First-principles data

Calculations on Y4Ir3Pd [P4/mmm, No. 123] with r2SCAN meta-GGA yield a states at the Fermi level per eV per atom of its element (Y 4d) of 0.31, a states at the Fermi level per eV per atom of its element (Ir 5d) of 0.46 and a states at the Fermi level per eV per atom of its element (Pd 4d) of 0.15.
Calculations on NaCaLaCl6 [P-31c, No. 163] with r2SCAN+rVV10 yield a formation energy of -2.6 eV/atom.